Calculated properties

- Na₆Mn₂O₅ (space group P4₂/mnm): r²SCAN net magnetization 0.00 μB per atom
- CuCoNi (space group I4mm): GGA-PBEsol electronic DOS in a window of about ±0.2 eV centered on the Fermi energy 0.888 states/eV per atom, average band velocity magnitude at EF 3.193 10⁵ m/s, spin polarisation of the electronic states near the Fermi level -64.25 %, highest spin moment of any atom 1.628 μ_B
- GeBiSb₃Se₇ (space group P3m1): HSE06@PBE (remark: doubtful: the step to a band edge, which was taken from another method's bands, may not hold here) theoretical direct band gap 0.220 eV
- Al2Cu (space group P-3m1): GGA-PBE bulk resistivity × MFP, basal plane 8.733 10⁻¹⁶ Ω m², c-axis resistivity scaling figure of merit (ρ0λ) 15.00 10⁻¹⁶ Ω m²
- AgF₂ (space group P4₂/mnm): PBE+D3(BJ) electronic DOS in a window of about ±0.2 eV centered on the Fermi energy 0.610 states/eV per atom, energy relative to the P21/c phase 18.11 meV/atom
- GePb7 (space group P-43m): GGA-PBE mass density 7.671 g/cm^3, average nearest-neighbor distance 2.917 Å, length of lattice vector a 6.908 Å, ⟨dNN⟩ (Pb site, 4-fold coordination) 3.016 Å
- Nb4C3Hf (space group P63/mmc): GGA-PBE electronic DOS in a window of about ±0.4 eV centered on the Fermi energy 0.560 states/eV per atom
- MoTe₂, sheet, under an in-plane biaxial strain of +2%: LDA (remark: without LO-TO splitting) top zone-centre optical mode 298 1/cm
- cadmoselite (CdSe), +1.5% axial strain in the [112̄0] direction: HSE06@PBE theoretical energy band gap 1.50 eV; vs observed: unstrained CdSe (P63mc): band gap = 1.8 eV (295 K)
- In₂Fe₃AlO₉ (space group Cmcm): PBE+U length of lattice vector a 9.912 Å, b 5.721 Å, c-axis length 12.20 Å
- In₂AlP₂As (space group P3m1): GGA-PBE transverse sound velocity vt of the polycrystalline aggregate 2.791 km s⁻¹, Debye temperature ΘD from the average sound velocity 313.8 K
- Pt₃CoGeSi₃ (space group Pm), at the lattice parameters of Pt₃PdGeSi₃: r²SCAN average nearest-neighbor distance 2.383 Å, ⟨dNN⟩ (Co site, 10-fold coordination) 2.629 Å